Calculated properties

thermal atomic layer deposition of PtSi from sequential Pt(CH3)2(CO)2 and Si2H6 pulses on the silicon-terminated PtSi(011) surface (lattice parameters b < a < c), doses: 10 Pa for 2 s then 100 Pa for 10 s, with 5 s purges; a mean-field microkinetic model on r2SCAN+rVV10//rev-vdW-DF2 (worse than guessing on published processes) (remark: this model missed its lab check; growth from the precursor alone may be false; the model has no sink for the precursor's carbon, so any that stays limits growth; saturation is unsure, as dense layers rebuild the surface; no growth of PtSi; that may be false, as this functional puts deposition too far uphill); net Pt growth per cycle (100 °C) 0.00 atoms/nm²; net Si growth per cycle (100 °C) 0.00 atoms/nm²
thermal ALD of Pt on Pt(111) from Pt(CH3)2(cod), then O2, then H2, doses: 10 Pa for 2 s then 100 Pa for 10 s then 100 Pa for 10 s, with 5 s purges, cod: 1,5-cyclooctadiene; a mean-field microkinetic model on optB88-vdW//rev-vdW-DF2 (worse than guessing on published processes) (remark: this model missed its lab check; the precursor already loosens a ligand as it lands; the model has no sink for the precursor's carbon, so any that stays limits growth; self-limited growth); net Pt growth per cycle (300 °C) 3.0 atoms/nm²; net Pt growth per cycle (400 °C) 2.7 atoms/nm²